Simulation summary

Calculations on NiCo2SiGe (P-6m2, #187) (6 GPa) with DFT-PBEsol yield a room-temperature resistivity of 14 μΩ-cm.

Calculations on HfTaCSb (P-6m2) with DFT (r2SCAN) yield a room-temperature resistivity of 24 μΩ-cm.